Simulation summary

Q: What does r2SCAN+U give for rhombohedral IrMg2NiO6 (space group R3)?
A: The total magnetic moment per atom is 0.1 Bohr magnetons per atom.

Q: What does DFT (r2SCAN) give for orthorhombic B3Re5V (space group C222)?
A: The shear modulus μ is 186 GPa and the tensile modulus is 479 GPa.

Task: estimate the DFT-PBE result for Cs8Te3 (space group Pm-3m).
Answer: total magnetic moment per atom 0.0 Bohr magnetons per atom

Q: What does DFT-PBE give for monoclinic Be2H7K3 (space group C2)?
A: The formation enthalpy is -0.3 eV per atom.

Task: estimate the hybrid DFT (HSE06) result for spinel CdSe4Y2.
Answer: computed bandgap 1.5 eV

Q: What does DFT (r2SCAN) give for cubic CuMn2Te4 (space group Fd-3m)?
A: The formation enthalpy is -0.4 eV per atom.

Q: What does DFT (r2SCAN) give for orthorhombic AgCr2Fe3S8 (space group Imm2)?
A: The cell volume per atom is 18 Å³/atom.

Q: What does DFT (r2SCAN) give for monoclinic Cl4ITl (space group C2/c)?
A: The computed bandgap is 1.5 eV.

Task: estimate the r2SCAN+rVV10 result for rhombohedral AlLiO6Pt2 (space group R3).
Answer: formation enthalpy -1.5 eV per atom

Q: What does r2SCAN+rVV10 give for orthorhombic cadmium tellurite (space group Pnma)?
A: The cell volume per atom is 14 Å³/atom.

Task: estimate the r2SCAN+U result for orthorhombic CrO3Sr2 (space group Cmcm).
Answer: largest atom-resolved magnetic moment 2.79 μB, saturation magnetisation μ_0M_s 0.00 T and energy advantage of parallel spin alignment over the best alternative arrangement -207 meV per magnetic atom

Task: estimate the DFT (r2SCAN) result for cubic strontium hafnate.
Answer: density 7.47 g/cm3, energy above the convex hull of competing phases 39 meV atom⁻¹ and cohesive energy of the solid 6.95 eV per atom
Experimentally, SrHfO3 (orthorhombic perovskite, Pnma) has a density of 7.6 g/cm³.

Task: estimate the DFT (r2SCAN) result for trigonal Ga2Ru3W (space group P-3m1).
Answer: cell volume per atom 14 Å³/atom

Q: What does DFT-PBE give for monoclinic B4La4Rh7 (space group Cm)?
A: The total magnetic moment per atom is 0.0 Bohr magnetons per atom.

Q: What does DFT (r2SCAN) give for orthorhombic LuRuTh (space group Pnma)?
A: The density is 11.43 g/cm3, the energy above the convex hull of competing phases is 0 meV atom⁻¹, the cohesive energy of the solid is 5.97 eV per atom and the density of states at the Fermi level is 0.71 per eV per atom.

Task: estimate the DFT-PBE result for tetragonal LiS4SrV (space group I-4).
Answer: total magnetic moment per atom 0.0 Bohr magnetons per atom